Simulation summary

Formula & Symmetry & Case & Method & Remark & Highest zone-center phonon [cm-1] \\
\hline
SrBi$_{2}$O$_{6}$ & P-31m, No. 162 & ε$_{biax}$ = +4.5% in the (10-10) plane, all other strains zero & HSE06 & without LO-TO splitting & 563 \\